DFT results

Ba₂SrTi₃O₉ (Cmmm, #65), -2.25% [001] uniaxial strain / LAK / computed band gap 2.3 eV